formula; system; functional; remark; ²H quadrupole coupling constant C_Q [MHz]; quadrupole asymmetry parameter η
amorphous indium-gallium oxide (3:1 In:Ga); "H atom (of a hydroxyl; nearest O at 0.972 and 2.32 Å; its O has In at 2.13 Å (which has 6 O), Ga at 2.20 Å (5 O), In at 2.25 Å (5 O)) at interstitial H (charge +1; as a hydroxyl; nearest metals In at 2.8 Å, Ga at 2.9 Å, In at 2.9 Å, In at 3.1 Å and In at 3.1 Å)"; LAK on r²SCAN geometries; "such values missed their lab check, which had only other elements; a learned potential made the glass; includes a lasting rearrangement of the glass"; 0.280; 0.01
low-density non-crystalline InGaZnO4 (mass density 5.53 g/cm³); "H atom (neighbours Ga at 1.58 Å (which has 3 O); nearest O at 2.76 and 2.87 Å) at an O vacancy holding one H (charge -1; as H on metal; the missing O was bonded to 2 In and 1 Ga; nearest metals Ga at 2.0 Å, In at 2.6 Å, In at 2.9 Å, Ga at 2.9 Å and Zn at 3.3 Å)"; LAK on r²SCAN geometries; "such values missed their lab check, which had only other elements; a learned potential made the glass; metals trap two of the electrons, and in HSE06 such forms are almost never as stable as charge +1"; 0.069; 0.13
non-crystalline In–Ga–Zn oxide with [In]:[Ga]:[Zn] = 5:1:3; "H atom (neighbours Zn at 1.60 Å (which has 3 O), In at 2.05 Å (5 O); nearest O at 2.66 and 2.81 Å) at an O vacancy holding one H (charge +1; as H on metal; the missing O was bonded to 3 In and 1 Zn; nearest metals Zn at 1.8 Å, In at 2.2 Å, In at 2.3 Å, In at 2.5 Å and In at 3.6 Å)"; LAK on r²SCAN geometries; "such values missed their lab check, which had only other elements; a learned potential made the glass"; 0.061; 0.36
amorphous In2O3 (a-In2O3); "H atom (neighbours In at 1.84 Å (which has 5 O), In at 1.99 Å (4 O); nearest O at 2.50 and 2.59 Å) at interstitial H (charge -1; as H on metal; nearest metals In at 1.8 Å, In at 2.0 Å, In at 2.8 Å, In at 3.2 Å and In at 3.3 Å)"; r2SCAN; "such values missed their lab check, which had only other elements; a learned potential made the glass; usually not the lowest form at this charge"; 0.044; 0.66
non-crystalline In–Ga–Zn oxide with [In]:[Ga]:[Zn] = 1:3:6; "H atom (neighbours Ga at 1.70 Å (which has 3 O), Zn at 1.78 Å (3 O); nearest O at 2.63 and 2.76 Å) at an O vacancy holding one H (charge +1; as H on metal; the missing O was bonded to 1 In, 1 Ga and 2 Zn; nearest metals Ga at 1.9 Å, Zn at 2.0 Å, Zn at 2.4 Å, In at 2.8 Å and Zn at 3.6 Å)"; HSE06 on r²SCAN geometries; "such values missed their lab check, which had only other elements; a learned potential made the glass"; 0.051; 0.59
amorphous indium-zinc oxide (1:2 In:Zn); "H atom (of a hydroxyl; nearest O at 1.020 and 1.53 Å; its O has Zn at 2.00 Å (which has 4 O), In at 2.17 Å (6 O), In at 2.24 Å (6 O)) at interstitial H (charge +1; as a hydroxyl; nearest metals Zn at 2.3 Å, Zn at 2.4 Å, In at 2.4 Å, Zn at 2.4 Å and In at 2.8 Å)"; LAK on r²SCAN geometries; "such values missed their lab check, which had only other elements; a learned potential made the glass"; 0.142; 0.06
non-crystalline In–Ga–Zn oxide with [In]:[Ga]:[Zn] = 2:1:1; "H atom (of a hydroxyl; nearest O at 0.986 and 1.80 Å; its O has In at 2.22 Å (which has 5 O), In at 2.30 Å (6 O), In at 2.45 Å (6 O)) at interstitial H (charge +1; as a hydroxyl; nearest metals In at 2.6 Å, Ga at 2.6 Å, In at 2.6 Å, Ga at 2.6 Å and In at 2.9 Å)"; LAK on r²SCAN geometries; "such values missed their lab check, which had only other elements; a learned potential made the glass; includes a lasting rearrangement of the glass"; 0.231; 0.11
amorphous In-Ga-Zn oxide (In:Ga:Zn = 2:2:1); "H atom (of a hydroxyl; nearest O at 0.986 and 1.88 Å; its O has Zn at 2.05 Å (which has 4 O), In at 2.21 Å (5 O), Zn at 2.21 Å (5 O)) at interstitial H (charge -1; as a hydroxyl; nearest metals Zn at 2.5 Å, In at 2.7 Å, In at 2.8 Å, Ga at 2.9 Å and Zn at 2.9 Å)"; LAK on r²SCAN geometries; "such values missed their lab check, which had only other elements; a learned potential made the glass; it may ionize in a larger cell; metals trap two of the electrons, and in HSE06 such forms are almost never as stable as charge +1; includes a lasting rearrangement of the glass"; 0.234; 0.05
non-crystalline In–Ga–Zn oxide with [In]:[Ga]:[Zn] = 1:4:1; "H atom (neighbours Ga at 1.53 Å (which has 4 O); nearest O at 2.70 and 2.73 Å; H at 2.10 Å) at an O vacancy holding two H (charge 0; as two H on metals; the missing O was bonded to 1 In and 2 Ga; nearest metals Ga at 2.1 Å, Ga at 2.4 Å, In at 2.5 Å, Ga at 2.9 Å and Ga at 3.3 Å)"; LAK on r²SCAN geometries; "such values missed their lab check, which had only other elements; a learned potential made the glass"; 0.087; 0.05
amorphous indium-zinc oxide (1:3 In:Zn); "H atom (neighbours Zn at 1.58 Å (which has 3 O), In at 1.99 Å (5 O), Zn at 2.23 Å (3 O); nearest O at 2.77 and 2.83 Å; H at 2.15 Å) at an O vacancy holding two H (charge 0; as two H on metals; the missing O was bonded to 1 In and 3 Zn; nearest metals Zn at 1.9 Å, Zn at 2.1 Å, Zn at 2.2 Å, In at 2.3 Å and Zn at 3.0 Å)"; HSE06 on r²SCAN geometries; "such values missed their lab check, which had only other elements; a learned potential made the glass"; 0.069; 0.44